Ag(111) deposited on Ba5Nb4O15(0001); r2SCAN+rVV10 (remark: this method failed a lab check: work of separation); work of separation per unit area 0.552 J m⁻²
HfO2(−111) (baddeleyite type)–Pd(111) interface; r2SCAN+rVV10; film–substrate separation 1.65 Å